Calculated properties

| Crystal | Case | Functional | Remark | Result |
|---|---|---|---|---|
| gaseous MoCl2(OH) | name: dichloro(hydroxo)molybdenum | ωB97X-D3(BJ) | - | centre-to-ligand Mo–Cl distance 2.260 Å; distance between the molybdenum and oxygen atoms 1.859 Å; θ_Cl-Mo-Cl 121 degrees; θ_Cl-Mo-O 119 degrees |
| Sc-doped wurtzite GaN (41.7% of cations replaced), dopants in full columns along [0001] | no applied stress, Ga28Sc20N48 supercell, polarization reversed uniformly by way of the layered hexagonal phase | GGA-PBEsol | the same calculation in r2SCAN+rVV10 missed its lab check; real films switch at far lower fields | intrinsic coercive field for forward switching, from the steepest slope of the energy path 15.2 MV/cm; backward-switching intrinsic Ec, from the steepest gradient of the energy–polarization path 15.2 MV/cm |
| [W(OH)5(H2O)]⁻ in aqueous solution | distorted octahedral, triplet | B3LYP-D4/C-PCM with no outer waters | - | shortest W–OH bond length 1.958 Å; longest W–OH bond length 2.094 Å; W–O(H2O) bond length 2.318 Å |
| diamond-structure Ge (Fd-3m) in which P replaces 0.781% of the atoms (N_P = 3.4×10²⁰ cm⁻³) | neutral dopants in a periodic supercell, undoped r2SCAN lattice parameters, without SOC, CBM taken at L | r²SCAN | not checked against measurements | number of free electrons per dopant atom 1 |
| gas-phase reaction HN(CH3)2 + cyclo[CH2SiH2CH2SiH2] → CH3N(CH3)SiH2CH2SiH2CH3 | second reactant: a molecular model of a carbosilane ring of two Si; surface modeled: a low-k organosilicate | PBE0-D3(BJ)//ωB97X-D3(BJ) | not checked against measurements | ΔH‡ (298 K, singlet path, vs. separated reactants) 89.8 kJ mol⁻¹ |
| amorphous indium gallium zinc oxide with an atomic ratio of In:Ga:Zn = 2:1:3 | O atom (bonded to 1 In, 1 Ga and 1 Zn; 2.89 Å from the defect) at an O vacancy holding one H (charge +1; as H on metal; the missing O was bonded to 2 In, 1 Ga and 1 Zn; nearest metals In at 2.1 Å, In at 2.3 Å, Ga at 2.3 Å, Zn at 3.0 Å and Zn at 3.4 Å) | r²SCAN | not checked against measurements; a learned potential made the glass; without the cell's charged background, about 0.2 eV higher per unit of positive charge; with the core hole its sign may differ | initial-state ΔBE(O 1s) vs. the O mean in the defect-free film 0.07 eV; defect-induced initial-state shift in the O 1s binding energy of the same atom 0.16 eV |
| a-SiO2 with an OH site density of 4.1 sites/nm² | reaction Ru(PhEt)(Et-chd) → Ru(PhEt)* + Et-chd (Ru(PhEt)(Et-chd) = (1-ethyl-1,4-cyclohexadiene)(ethylbenzene)ruthenium) at a full inhibitor layer of (dimethylamino)trimethylsilane (bound by SiMe3(NMe2) + H* → SiC3H9* + C2H7N; 2.8 per nm²), 1.45 nm² slab cell, gas phase at 10 Pa | transition-state theory on HSE06-D3(BJ)//r2SCAN+rVV10 | not checked against measurements; a higher saddle may lie on the way; from a constrained structure, not a true saddle; one patch of a glass that a learned potential made; the constraint may raise the top; the slab has a lower form; the top is only rough; with estimated vibrations | log10 of the reactive uptake coefficient at 250 °C -38.1 |
| HN(CH3)2* -> N(CH3)2* + H* on γ-TiAl(110) with Al termination | - | rev-vdW-DF2 | - | stretched N-H bond length in the TS geometry (bond breaking) 1.52 Å; magnitude of the TS imaginary frequency with the slab atoms held fixed 1285 1/cm; net Bader charge on the adsorbate in the activated complex -0.85 e; zero-point vibrational energy correction to the forward reaction barrier -0.27 eV |